Calculated properties

Calculations on hexagonal CeGeNi (P6₃/mmc, hexagonal) with GGA-PBEsol yield a f-electron excitation energy to the unoccupied bands in the Hubbard-I approximation of 1.1 eV.
With GGA-PBEsol, we obtain for tetragonal Na₂AcCmPo₄ (I4̄m2, tetragonal) a f-electron excitation energy to the unoccupied bands in the Hubbard-I approximation of 5.2 eV.